1. N2 adsorbed on H-terminated Si(110), with one H on each top Si atom, adsorbed without dissociation, 0.80/nm²: r2SCAN+rVV10 d_min(N_ads···H_surf), nonbonded 3.06 Å, largest change in N-N bond length on adsorption 0.001 Å
2. SiMe3(NHSiMe3) adsorbed on Si0.5Ge0.5(100)-(2×1), with one H on each dimer atom, adsorbed without dissociation, 0.82/nm²: r2SCAN+rVV10 (remark: one random arrangement of the alloy) d_min(N_ads···H_surf), nonbonded 2.65 Å